DFT results

| formula | space group | system | method | result |
|---|---|---|---|---|
| cristobalite-type boron phosphate | - | Vac_O defect | DD-RSH-CAM | (2+/+) CTL above the VBM 4.10 eV; (2+/+) CTL below the CBM 8.32 eV; (+/0) CTL above the VBM 4.76 eV; (+/0) CTL below the CBM 7.66 eV |
| HfZr3O8 | I-42m | Cr on Hf's site | DFT-HSE06 | (-/2-) CTL above the VBM 4.38 eV; (-/2-) CTL below the CBM 1.46 eV; (2-/4-) CTL above the VBM 5.68 eV; (2-/4-) CTL below the CBM 0.16 eV |
| ZnWO4 | P2/c | Cr on Zn's site | DFT-HSE06 | (3+/2+) CTL above the VBM 0.28 eV; (3+/2+) CTL below the CBM 4.11 eV; (2+/+) CTL above the VBM 0.75 eV; (2+/+) CTL below the CBM 3.64 eV; (+/0) CTL above the VBM 3.82 eV; (+/0) CTL below the CBM 0.56 eV |
| CaAs2O6 | P-31m | Vac_O defect | DD-RSH-CAM | (2+/0) CTL above the VBM 4.67 eV; (2+/0) CTL below the CBM 3.01 eV; (0/-) CTL above the VBM 6.03 eV; (0/-) CTL below the CBM 1.64 eV; (-/2-) CTL above the VBM 6.37 eV; (-/2-) CTL below the CBM 1.30 eV |